Simulation summary

rhombohedral Cr2InKO8 (R-3, #148); DFT (r2SCAN); computed electronic band gap 2.94 eV
orthorhombic CrNaBr3 (Pnma, #62); HSE06+D3; computed electronic band gap 2.08 eV